{"compound": "hexagonal Pb1 S6 Ta3", "space_group": "P6₃/mcm", "system": "r2SCAN-relaxed structure", "method": "r2SCAN + Boltzmann transport with a constant mean free path", "remark": "this method missed its lab check; so anisotropic that a polycrystal's value can lie far from the mean", "effective carrier density derived from the magnitude of the averaged Hall coefficient at 295 K [×10²² cm⁻³]": 0.555, "Hall mobility at 295 K normalized to a 1 nm mean free path [cm2/V·s]": 2.92}
{"compound": "loss of a C atom from CNH* to the Al-terminated Al₃Ta(110) surface, leaving NH* + C*", "method": "r2SCAN+rVV10//rev-vdW-DF2", "remark": "not checked against measurements", "ΔE_rxn (species adsorbed separately) [eV]": -0.76}
{"compound": "elementary step CF* -> C* + F* on the Ir(111) surface", "method": "rev-vdW-DF2", "remark": "not checked against measurements", "ΔE_rxn (species adsorbed separately) [eV]": 0.60}
{"compound": "gas-phase silyl group transfer between MoCl₄ and SiH₄ producing Mo(SiH₃)Cl₃ and HCl", "method": "transition-state theory with Eckart tunneling on PBE0-D3(BJ)//ωB97X-D3(BJ)", "remark": "not checked against measurements", "base-10 logarithm of the limiting high-pressure rate constant k∞ in cm³ molecule⁻¹ s⁻¹ at 100 °C": -28.8, "base-10 logarithm of the limiting high-pressure rate constant k∞ in cm³ molecule⁻¹ s⁻¹ at 200 °C": -25.3, "base-10 logarithm of the limiting high-pressure rate constant k∞ in cm³ molecule⁻¹ s⁻¹ at 300 °C": -23.0, "base-10 logarithm of the limiting high-pressure rate constant k∞ in cm³ molecule⁻¹ s⁻¹ at 400 °C": -21.3}
{"compound": "gas-phase reaction ZrEt4 → ZrHEt3 + C2H4", "method": "ωB97M-V//PBE0-D3(BJ)", "remark": "not checked against measurements", "reaction enthalpy ΔHr at T = 298 K [kJ mol⁻¹]": 115.0, "free energy change ΔG for the reaction at 298 K, 1 bar [kJ mol⁻¹]": 78, "free energy change ΔG for the reaction at 500 K, 1 bar [kJ mol⁻¹]": 49, "free energy change ΔG for the reaction at 700 K, 1 bar [kJ mol⁻¹]": 20}
{"compound": "P–Hf pair (neutral atoms, isolated)", "system": "lowest state found, impact parameter b = 0, vs. Ecm", "method": "scalar-relativistic ωB97M-V", "remark": "not checked against measurements", "minimum interatomic separation R_min in a collision at 1000 eV [angstrom]": 0.567, "minimum interatomic separation R_min in a collision at 3000 eV [angstrom]": 0.3984}
{"compound": "rutile-type SnO₂(110) slab with 3.1 HCl per nm² adsorbed on its originally bare surface", "system": "removal of one surface atom as SnCl4(g), 1.29 nm^2 surface supercell", "method": "RPBE//r2SCAN+rVV10", "remark": "not checked against measurements; an upper bound; sensitive to the slab's thickness", "ΔE_removal at the most favorable site found, with any ligands drawn from the surface [eV]": 3.91}
{"compound": "O2 Si1", "system": "O recoil, α-quartz form, 0 K, 180-atom system, one knock-on event transferring 15.7 eV in the [0.1 0.09 -0.19 1] direction to an atom with 2 bonded Si neighbours, aimed 54° away from one, initial line of flight missing the Si site 1.0 Å ahead by 1.3 Å", "method": "HSE06 on r2SCAN geometries", "remark": "not checked against measurements", "total formation energy of the relaxed residual defects [eV]": 8.07}
{"compound": "a-Ga-Zn-O (cation ratio Ga:Zn = 1:2)", "system": "O atom (neighbours Ga at 1.86 Å (which has 4 O), Zn at 1.99 Å (3 O), Zn at 2.00 Å (4 O), Zn at 2.03 Å (3 O); 2.91 Å from the defect) at an O vacancy (charge +1; the missing O was bonded to 4 Zn; nearest metals Zn at 1.8 Å, Zn at 2.2 Å, Zn at 2.2 Å, Zn at 2.5 Å and Zn at 3.3 Å)", "method": "LAK on r2SCAN geometries", "remark": "a learned potential made the glass; it may ionize in a larger cell; this form is never the stable one in HSE06", "s-projected atomic spin population (PAW sphere) [electrons]": 0.014, "p spin population ρp inside the atom's PAW sphere [electrons]": 0.040}
{"compound": "polar orthorhombic (Pca21) HfO₂ with Mg on 3.12% of the cation sites and compensating vacancies on 1.56% of the O sites", "system": "(111) film, 0% biaxial strain, Hf₃₁MgO₆₃ SQS cell, homogeneous polarization switching with polar and spacer layers interchanged", "method": "r2SCAN+rVV10", "anion switching displacement relative to the cations (mean) [angstrom]": 0.550, "effective charge per anion over the polarization reversal path [e]": -1.95}
{"compound": "oxygen vacancy with incorporated fluorine near the interface between amorphous HfO₂ and the amorphous In₃GaZn₂O₈ beneath it", "system": "distance from interface 1 into the amorphous HfO₂: 2.0 Å", "method": "hybrid DFT (HSE06)", "remark": "one site in one model; a lower structure may be missing; not checked against measurements", "defect passivation energy, F₂ molecule reference, mid-gap Fermi level of amorphous In₃GaZn₂O₈ (negative = energy released) [eV]": -2.53, "passivation energy relative to HF less 1/2 H₂, EF at midgap of amorphous In₃GaZn₂O₈ (negative if exothermic) [eV]": 0.37}
{"compound": "the gas-phase reaction TiH → Ti + H", "method": "r2SCAN-D4//PBE0-D3(BJ)", "remark": "not checked against measurements; a ground state's spin is unsure", "bond dissociation energy at 298 K (as an enthalpy) [kJ mol⁻¹]": 283.9}
{"compound": "Hf5CuSb3", "space_group": "P63/mcm", "system": "r2SCAN structure", "method": "DFT (r2SCAN)", "average Fermi velocity [×10⁵ m/s]": 4.46}
{"compound": "one F atom replacing one O atom in amorphous In-Ga oxide (In:Ga atomic ratio 1:5)", "system": "relative to half a molecule each of F₂ and O₂, electron chemical potential at the CBM, O site with original nearest neighbours Ga at 1.83, 1.85 Å and In at 2.13 Å", "method": "DFT (r2SCAN)", "remark": "a learned potential made the glass; not checked against measurements; one site in one model; the ion has left its site, so it's more like an interstitial near a neutral vacancy", "defect formation energy, q = -1 [eV]": 1.09}
{"compound": "polar orthorhombic (Pca21) ZrO₂", "system": "film constrained in plane to the (111) net of the polar phase, biaxially strained by -1%, in its own energetically favored orientation", "method": "HSE06 on r2SCAN+rVV10 geometries", "remark": "not checked against measurements", "ΔE vs. polar Pca21 film [meV per formula unit]": 0.0}
{"compound": "intermediate complex in the gas-phase conversion of SiH₃N(CH₃)₂ and SiHCl₃ into SiH₃SiCl₃ and HN(CH₃)₂", "system": "singlet state, with the old Si-N and the new H-N as its only reacting bonds", "method": "ωB97X-D3(BJ)", "entropy difference ΔS vs. free reactants (298 K, 1 bar) [J/(mol K)]": -160.9, "Σq_Hirshfeld (atoms of reactant 1) [e]": 0.47}
{"compound": "amorphous 3:2:1 indium-gallium-zinc oxide", "system": "O atom (bonded to 2 In and 2 Ga; 2.64 Å from the defect) at interstitial H (charge -1; as a hydroxyl; nearest metals Zn at 2.3 Å, Ga at 2.5 Å, In at 2.7 Å, In at 2.7 Å and In at 2.7 Å)", "method": "HSE06 on r2SCAN geometries", "remark": "such values missed their lab check; a learned potential made the glass; it may ionize in a larger cell; metals trap two of the electrons, and in HSE06 such forms are almost never as stable as charge +1; includes a lasting rearrangement of the glass; the sign means little, as η is near 1", "¹⁷O quadrupole coupling C_Q (eQV_zz/h) [MHz]": -2.83}
{"compound": "dissociative electron capture by ZnCl to give Zn + Cl⁻ in the gas phase", "method": "r2SCAN-D4//ωB97X-D3(BJ)", "remark": "not checked against measurements", "minimum energy thermochemically required for the reaction at 0 K [eV]": -1.22}
{"compound": "4H-SiC", "space_group": "P63mc", "system": "B on Si's site next to interstitial C, 4H polytype, charge 0, spin 1/2, on the hexagonal site of Si, about Cs symmetry, nucleus: C with 1 C at 1.52 Å and 3 Si at 1.86 to 1.99 Å, 1.52 Å from the atom with the most spin", "method": "hybrid DFT (HSE06)", "principal ¹³C hyperfine coupling constant of smallest magnitude [MHz]": -15.9, "¹³C hyperfine principal value A2 (intermediate in magnitude) [MHz]": -23.1, "principal ¹³C hyperfine coupling constant of largest magnitude [MHz]": -24.9, "core contribution to A_iso(¹³C) [MHz]": 0.27}
{"compound": "cubic Al1 Ni1", "space_group": "Pm3̄m", "system": "freestanding (110) thin film (t = 0.81 nm), 4 monolayers, 300 K, transport along [001]", "method": "DFT (r2SCAN)", "remark": "not checked against measurements", "ballistic conductance per unit width at E − EF = -0.2 eV [G₀/nm]": 10.8, "ballistic conductance per unit width at E − EF = -0.1 eV [G₀/nm]": 11.0, "ballistic conductance per unit width at E − EF = +0.1 eV [G₀/nm]": 10.2, "ballistic conductance per unit width at E − EF = +0.2 eV [G₀/nm]": 9.91}
{"compound": "amorphous 1:3:2 indium-gallium-zinc oxide", "system": "O atom (neighbours Ga at 1.81 Å (which has 3 O), In at 2.07 Å (5 O), In at 2.17 Å (6 O); 2.75 Å from the defect) at an O vacancy (charge +1; the missing O was bonded to 2 Ga and 1 Zn; nearest metals Ga at 1.7 Å, Ga at 1.8 Å, Zn at 2.0 Å, Ga at 2.7 Å and Zn at 3.4 Å)", "method": "DFT (r2SCAN)", "remark": "a learned potential made the glass; this form is never the stable one in HSE06", "s-projected atomic spin population (PAW sphere) [electrons]": 0.003, "p spin population ρp inside the atom's PAW sphere [electrons]": 0.041}
{"compound": "H-capped Si(100)-(2×1) dimer surface, one H per dimer atom, after F substitution of 1.7 H per square nanometre", "system": "removal of one surface atom as SiF2(g), 1.18 nm^2 surface supercell", "method": "rev-vdW-DF2//r2SCAN+rVV10", "remark": "not checked against measurements; an upper bound", "ΔE_removal at the most favorable site found, with any ligands drawn from the surface [eV]": 4.93}
{"compound": "amorphous 1:1:4 indium-gallium-zinc oxide", "system": "Zn atom (bonded to 4 O; to 5 O without the defect; 2.70 Å from the defect) at an O vacancy (charge +2; the missing O was bonded to 1 In and 3 Zn; nearest metals In at 1.6 Å, Zn at 2.5 Å, Zn at 2.5 Å, Zn at 2.7 Å and Ga at 3.0 Å)", "method": "DFT (r2SCAN)", "remark": "not checked against measurements; a learned potential made the glass; without the cell's charged background, about 0.2 eV higher per unit of positive charge; with the core hole its sign may differ", "initial-state Zn 1s core-level shift (CLS) from the mean Zn binding energy in the defect-free film [eV]": 0.20, "initial-state Zn 1s core-level binding energy shift relative to the same atom in the defect-free structure [eV]": 0.26}
{"compound": "gas-phase reaction Ru(C6H6)(chd) → Ru(chd) + C6H6", "system": "chd: 1,3-cyclohexadiene", "method": "optB88-vdW//PBE0-D3(BJ)", "remark": "not checked against measurements", "reaction enthalpy ΔrH at T = 298 K [kJ mol⁻¹]": 290.0}
{"compound": "pristine rhenium (0001) substrate", "system": "surface Re atom (bonded to 12 Re; 2.1 Å below the surface's top heavy atom; one of 16 alike)", "method": "r2SCAN+rVV10", "minimum bond distance r_min(Re–Re) [angstrom]": 2.62, "Re-Re bond length (max) [angstrom]": 2.79}
{"compound": "a-InGaZnO₄ (cooling rate 3 K/ps)", "system": "In atom (neighbours O at 2.04, 2.11, 2.18, 2.21 and 2.23 Å; nearest metal Zn at 3.03 Å; 4.99 Å from the defect) at an O vacancy (charge +1; the missing O was bonded to 3 In; nearest metals In at 2.1 Å, In at 2.2 Å, In at 2.3 Å, Zn at 2.9 Å and Ga at 3.4 Å)", "method": "HSE06 on r2SCAN geometries", "remark": "a learned potential made the glass; this form is never the stable one in HSE06", "s-projected atomic spin population (PAW sphere) [electrons]": 0.009, "p spin population ρp inside the atom's PAW sphere [electrons]": 0.006, "d-orbital spin population in the atom's PAW sphere [electrons]": 0.001}
{"compound": "bond scission in Ta(CH₃)₂(NH₃)Cl₂* to give Ta(CH₃)(NH₃)Cl₂* and CH₃* on the N-terminated ε-TaN(101̄1) slab", "method": "harmonic transition-state theory on RPBE//rev-vdW-DF2", "log₁₀ of the forward rate constant kf (s⁻¹) at 200 °C": 7.0, "log₁₀ of the forward rate constant kf (s⁻¹) at 300 °C": 7.9, "log₁₀ of the forward rate constant kf (s⁻¹) at 400 °C": 8.6, "log10 kb (s⁻¹ per site, unit coverages) at 300 °C": 2.5}
{"compound": "scission of chemisorbed SiF₃CH₃ into adsorbed SiF₂CH₃ and adsorbed F on CsCl-type RuSi(110) with Ru/Si termination", "method": "r2SCAN+rVV10//rev-vdW-DF2", "remark": "not checked against measurements", "ΔE_rxn (species adsorbed separately) [eV]": 0.05}
{"compound": "hydrogenated amorphous silicon carbonitride (SiCN:H) with 21% H (modelled as Si46N32C26H28)", "system": "reaction Si-H + NH3 → Si-NH2 + H2 of one molecule with one Si-H bond, at one 1.49 Å bond picked for a low product, with the attacked Si bonded to 1 H, 2 N and 1 C, and the leaving H to 1 Si", "method": "PBE0-D3(BJ) on r2SCAN+rVV10 geometries", "remark": "the same calculation in r2SCAN+rVV10 missed its lab check on reaction energies; the glass is a bond-switching model; this glass's gap and easiest reactions may be those of defects", "E(reacted glass) + E(gas-phase by-product) − E(pristine glass) − E(gas-phase reactant) [eV]": -0.73}
{"compound": "Σ25 (430)[001] symmetric tilt grain boundary in rock-salt TiN", "method": "DFT (r2SCAN)", "site-to-nucleus distance of the largest interstitial site [angstrom]": 2.14}
{"compound": "amorphous In-Zn oxide (In:Zn = 1:1)", "system": "O atom (bonded to 2 In and 2 Zn at 1.96 to 2.23 Å), defect-free, quenched sample 3", "method": "r2SCAN with semicore states", "remark": "such values missed their lab check; a learned potential made the glass", "¹⁷O quadrupole coupling C_Q (eQV_zz/h) [MHz]": 1.89}
{"compound": "reaction Co(iPr-amd)2* → Co(CH3CH(CH3)NC(CH2)NCH(CH3)CH3)(iPr-amd)* + H* on Si-terminated CoSi2(111) precovered with 5.4 Cl per nm²", "system": "1.49 nm² cell, iPr-amd: N,N'-diisopropylacetamidinate", "method": "harmonic transition-state theory on rev-vdW-DF2", "remark": "this method missed its lab check on clean surfaces' barriers; includes a transfer of charge that depends on the cell, and is probably overstated; may be too fast, as any rise to the separated fragments isn't counted", "log₁₀ of the forward rate constant kf (s⁻¹) at 200 °C": -1.6, "log₁₀ of the forward rate constant kf (s⁻¹) at 300 °C": 0.7, "log₁₀ of the forward rate constant kf (s⁻¹) at 400 °C": 2.4}